First-principles data

Crystal & Space group & Method & Remark & Mean electron mass [electron masses] \\
\hline
SnGe$_3$Se$_2$Te$_2$ & Cm & HSE06 & doubtful & 0.21 \\
MgZnSb2O7 & C2 & r2SCAN+D3(BJ)-ATM & - & 0.32 \\